Calculated properties

RPBE + a Boltzmann size-effect model gives half-Heusler MgNiSb (monocrystalline, zero surface specularity, mean over crystallographic orientations) (remark: not checked against measurements; its bulk resistivity comes from a calculation that missed its lab check) a ρ_film (5 nm, 295 K) of 20.1 μΩ-cm, a ρ_film (10 nm, 295 K) of 15.1 μΩ-cm, a ρ_film (20 nm, 295 K) of 12.4 μΩ-cm and a ρ_film (50 nm, 295 K) of 10.8 μΩ-cm.
detailed balance with unit sticking on r²SCAN+rVV10//rev-vdW-DF2 gives AlCl3 adsorbed on Al/Ir-terminated IrAl(110) (remark: the same calculation in rev-vdW-DF2 missed its lab check on binding energies) a log10(k_d/s⁻¹) for desorption at 200 °C of -7.0, a log10(k_d/s⁻¹) for desorption at 300 °C of -2.9 and a log10(k_d/s⁻¹) for desorption at 400 °C of -0.1.
r²SCAN+rVV10 gives a shorted capacitor of tetragonal (P4mm) BaTiO3 (001) between SrO-ended SrRuO3(001) electrodes (17 cation planes thick, ending in TiO2, cubic perovskite SrRuO3 strained to fit the film, abrupt single-domain model, with Zr in place of all the outermost cations at its top interface, polarized away from the top interface, planes counted from the interface that the polarization points away from) (remark: not checked against measurements) a DOS(E_F) of cation plane 1 of 0.013 per eV per cation, a DOS(E_F) of cation plane 2 of 0.00076 per eV per cation, a DOS(E_F) of cation plane 3 of 0.00050 per eV per cation, a DOS(E_F) of cation plane 4 of 1.2e-05 per eV per cation, a DOS(E_F) of cation plane 5 of 2.4e-05 per eV per cation and a DOS(E_F) of cation plane 6 of 4.1e-07 per eV per cation.
optB86b-vdW on r²SCAN geometries gives Al in solid solution in MoP (molybdenum phosphide) [P-6m2] (element-rich limits at μ_i = μ_i(pure element) or where a vacancy formation energy reaches zero, other compounds neglected) (remark: the same calculation in r2SCAN missed its lab check) an equilibrium E_a for P-vacancy-assisted diffusion from the ground-state site, Mo-rich of 3.68 eV and an equilibrium activation energy for diffusion by the P vacancy mechanism, relative to its most stable site (P-rich limit) of 5.84 eV.
r²SCAN-D4//ωB97X-D3(BJ) predicts that gaseous HfCl(NH2)3 (name: triamidochlorohafnium) (remark: not checked against measurements; the ion is at best metastable; a dipole-bound anion wouldn't show in this basis) has an electron affinity (adiabatic) of -0.33 eV.
DD-r²SCAN predicts that the (B_{C}–B_{C}) defect complex in C (carbon) [Fd-3m] (ground-state structure at each charge state q) has a (0/-1) acceptor level above the valence band of 1.38 eV, a pressure coefficient of ε(0/-1) − E_V of -3 meV/GPa and a ∂(E_CBM − ε(0/-1))/∂P of 8 meV/GPa.
r2SCAN meta-GGA gives 90° Shockley partials in CdTe (cadmium telluride) [F-43m] (Burgers vector 1/6⟨112⟩, line along ⟨110⟩, glide plane (111), core structure: glide set, unreconstructed, dipole array with cores 22 Å apart) (remark: not checked against measurements; the cell has little or no gap, so it may not be converged) a mean core energy of the Cd and Te cores for a core radius of one Burgers vector of 0.183 eV/Å and a total energy per unit length of dislocation line, E_core + E_el + E_SF, Cd/Te core average of 0.347 eV/Å.
r2SCAN meta-GGA gives heavily N-doped 4H-SiC (P6_3mc) with 6.25% substitution on the Si sublattice (3.0×10²¹ cm⁻³) (uncharged dopants in a regular array, each on a quasi-cubic site next to 4 carbon atoms, r2SCAN lattice as before doping, mirror-only site symmetry, SOC ignored) (remark: not checked against measurements; another form is close in energy, and other methods may prefer it; the valence band edge is ill-defined) a shift on doping of the fourth-lowest level into which the valence band edge splits (minority spin) of 1.334 eV and a spectral weight of the fourth-lowest level into which the valence band edge splits (minority spin) of 17 %.